DFT results

r2SCAN predicts that CaSrNH (Imma) has a formation energy of -0.85 eV atom⁻¹.
SOGGA predicts that a neutral germanium vacancy (6-fold site) in titanium niobium germanide (TiNbGe) (P-62m) (27-atom supercell, referenced to the pure elements) (remark: doubtful: it includes the strain energy of another functional's geometry) has a defect formation energy of 2.85 eV.